Y3CdN (Pm-3m) / GGA-PBEsol / density of states N(E) averaged over approximately E_F ± 0.2 eV 0.819 states/eV per atom / isotropic shear modulus μ (Hill approximation) 62.85 GPa / VRH Young's modulus 152.4 GPa / C11 175.7 GPa / C12 44.48 GPa / C44 61.07 GPa
NbZr3C2N2 (Cmmm), on the lattice of HfZr3C2N2 / optB88-vdW / density of states N(E) averaged over approximately E_F ± 0.2 eV 0.338 states/eV per atom
CuLaO3 (R-3c) / vdW-DF / density of states N(E) averaged over approximately E_F ± 0.2 eV 0.315 states/eV per atom
CdSiN2 (R-3m), at the lattice parameters of CdCN2 / r²SCAN+rVV10 / density of states N(E) averaged over approximately E_F ± 0.2 eV 0.146 states/eV per atom
Cu3Ta (P4/mmm) / GGA-PBEsol / density of states N(E) averaged over approximately E_F ± 0.2 eV 0.581 states/eV per atom / average Fermi velocity 5.183 10⁵ m/s / direction-averaged Drude plasma frequency 6.207 eV / Drude ħω_p (ab-plane component) 6.922 eV / Drude plasma frequency for light polarized along c 4.446 eV / bulk resistivity × MFP, directional mean 7.771 10⁻¹⁶ Ω m²
ordered Mo0.5W0.5Si2 (Cmmm) / optB86b-vdW / density of states N(E) averaged over approximately E_F ± 0.2 eV 0.085 states/eV per atom
ordered InSb0.25P0.75 (Pm-3m) / HISS (remark: doubtful: the k-mesh, or the interpolation on it, may be too coarse) / density of states N(E) averaged over approximately E_F ± 0.2 eV 0.330 states/eV per atom
CrTa5 (P4/mmm) / MS-PBEl / density of states N(E) averaged over approximately E_F ± 0.2 eV 1.196 states/eV per atom
TiYSi (P4/nmm) / r²SCAN+rVV10 / density of states N(E) averaged over approximately E_F ± 0.2 eV 0.963 states/eV per atom
AlCuCo (I4mm), -2.4% axial strain in the [110] direction / DFT-LDA / density of states N(E) averaged over approximately E_F ± 0.2 eV 0.539 states/eV per atom / average Fermi velocity 3.590 10⁵ m/s
In4AlNSb4 (R3m) / GGA-PBEsol / density of states N(E) averaged over approximately E_F ± 0.2 eV 0.177 states/eV per atom
PtV2 (Fmmm) / r²SCAN / density of states N(E) averaged over approximately E_F ± 0.2 eV 1.119 states/eV per atom / average Fermi velocity 3.010 10⁵ m/s
Cu2RhTi (I4/mmm) / OFR2 / density of states N(E) averaged over approximately E_F ± 0.2 eV 0.416 states/eV per atom / average Fermi velocity 3.933 10⁵ m/s
IrBaSiO6 (P312), +1% axial strain in the [11-20] direction / GGA-PBEsol / density of states N(E) averaged over approximately E_F ± 0.2 eV 0.610 states/eV per atom / spin polarisation near the Fermi level 28.16 % / maximum local spin moment 0.553 Bohr magnetons
Cu3Ba2P (Pmm2), at the lattice parameters of Ba2Pd3P / HSE / density of states N(E) averaged over approximately E_F ± 0.2 eV 0.375 states/eV per atom
RuTa2 (P4/mmm) / MS0 / density of states N(E) averaged over approximately E_F ± 0.2 eV 0.675 states/eV per atom / total-energy difference E − E_I4/mmm 11.77 meV atom⁻¹
CuPdBa2Sb2 (P-6m2) / DFT-LDA / density of states N(E) averaged over approximately E_F ± 0.2 eV 0.383 states/eV per atom
TaTi2 (Cmcm) / OFR2 / density of states N(E) averaged over approximately E_F ± 0.2 eV 1.258 states/eV per atom
NbHf2C2 (R-3m) / optB88-vdW / density of states N(E) averaged over approximately E_F ± 0.2 eV 0.709 states/eV per atom
Ge2Si2C (R3m), +1.2% equibiaxial strain in (0001) / GFN1-xTB (tight binding) / density of states N(E) averaged over approximately E_F ± 0.2 eV 0.065 states/eV per atom / strain-induced change in total energy 2.792 meV atom⁻¹ / mean in-plane stress (negative in compression) 2.163 GPa
InTi2Sb3 (P-4m2) / LDA (VWN) / density of states N(E) averaged over approximately E_F ± 0.2 eV 0.569 states/eV per atom
In4Ag2Ti (P4/mmm) / r²SCAN / density of states N(E) averaged over approximately E_F ± 0.2 eV 0.393 states/eV per atom
CuGeP2 (I-42d) / GGA-PBEsol / density of states N(E) averaged over approximately E_F ± 0.2 eV 0.484 states/eV per atom / isotropic shear modulus μ (Hill approximation) 19.58 GPa / VRH Young's modulus 54.92 GPa / C11 103.9 GPa / C12 96.56 GPa / C13 79.50 GPa
ZrHfMo (I4mm) / GGA-PBEsol / density of states N(E) averaged over approximately E_F ± 0.2 eV 1.496 states/eV per atom / average Fermi velocity 3.082 10⁵ m/s / direction-averaged Drude plasma frequency 5.176 eV / Drude ħω_p (ab-plane component) 5.732 eV / Drude plasma frequency for light polarized along c 3.829 eV / bulk resistivity × MFP, directional mean 6.934 10⁻¹⁶ Ω m²